TcAuAl2 (space group P4/mmm) | r2SCAN meta-GGA | density of states at the Fermi level with spin-orbit coupling: 0.21 per eV per atom
Sr2HfNbO6 (space group P4/mmm) | r2SCAN meta-GGA | density of states at the Fermi level with spin-orbit coupling: 0.13 per eV per atom
Ti8IrPd3 (space group P4/mmm) | r2SCAN meta-GGA | density of states at the Fermi level with spin-orbit coupling: 0.57 per eV per atom
Pd8Bi4Se (space group Pmm2) | r2SCAN meta-GGA | density of states at the Fermi level with spin-orbit coupling: 0.66 per eV per atom
ZnSb (space group Imm2) | r²SCAN+rVV10 | density of states at the Fermi level with spin-orbit coupling: 0.24 per eV per atom
Pd3Au2In8 (space group Cmmm) | r2SCAN meta-GGA | density of states at the Fermi level with spin-orbit coupling: 0.32 per eV per atom
Pd3Pt (space group Pmm2) | r2SCAN meta-GGA | density of states at the Fermi level with spin-orbit coupling: 1.59 per eV per atom
Sc2IrAl8 (space group P4/mmm) | r2SCAN meta-GGA | density of states at the Fermi level with spin-orbit coupling: 0.29 per eV per atom | binding energy per atom relative to free atoms (SOC included): 4.53 eV per atom
CoIrCuSi (space group F-43m) | r2SCAN meta-GGA | density of states at the Fermi level with spin-orbit coupling: 0.28 per eV per atom | binding energy per atom relative to free atoms (SOC included): 5.16 eV per atom
Ni5PtAl2 (space group Pbam) | r2SCAN meta-GGA | density of states at the Fermi level with spin-orbit coupling: 0.49 per eV per atom | binding energy per atom relative to free atoms (SOC included): 4.89 eV per atom
LaZn2Sn2 (space group I4/mmm) | r2SCAN meta-GGA | density of states at the Fermi level with spin-orbit coupling: 0.46 per eV per atom
UNpSbN2 (space group I4mm) | r2SCAN meta-GGA | density of states at the Fermi level with spin-orbit coupling: 0.28 per eV per atom
CaAuGaAl (space group C2/m) | r2SCAN meta-GGA | density of states at the Fermi level with spin-orbit coupling: 0.28 per eV per atom
Sc8Te (space group P-62m) | r2SCAN meta-GGA | density of states at the Fermi level with spin-orbit coupling: 0.97 per eV per atom
Sc3Ta2NbC6 (space group C2/m) | r2SCAN meta-GGA | density of states at the Fermi level with spin-orbit coupling: 0.13 per eV per atom | binding energy per atom relative to free atoms (SOC included): 7.39 eV per atom
ScHf6N (space group C2/c) | r2SCAN meta-GGA | density of states at the Fermi level with spin-orbit coupling: 0.69 per eV per atom | binding energy per atom relative to free atoms (SOC included): 6.13 eV per atom
Sc2IrZn (space group P4/mmm) | r2SCAN meta-GGA | density of states at the Fermi level with spin-orbit coupling: 0.54 per eV per atom | binding energy per atom relative to free atoms (SOC included): 4.73 eV per atom
AuSb2As2 (space group C2/m) | r²SCAN+rVV10 | density of states at the Fermi level with spin-orbit coupling: 0.31 per eV per atom
Ni2IrSn (space group P4/mmm) | r2SCAN meta-GGA | density of states at the Fermi level with spin-orbit coupling: 0.60 per eV per atom
SrPt2Bi4 (space group P4_2/mnm) | r²SCAN+rVV10 | density of states at the Fermi level with spin-orbit coupling: 0.47 per eV per atom
YPo (space group Fm-3m) | r²SCAN+rVV10 | density of states at the Fermi level with spin-orbit coupling: 0.67 per eV per atom
Pt9Zn2In (space group P4/mmm) | r2SCAN meta-GGA | density of states at the Fermi level with spin-orbit coupling: 0.88 per eV per atom
YTaGe (space group P4/nmm) | r2SCAN meta-GGA | density of states at the Fermi level with spin-orbit coupling: 0.31 per eV per atom
TaTc (space group Pm-3m) | r2SCAN meta-GGA | density of states at the Fermi level with spin-orbit coupling: 0.21 per eV per atom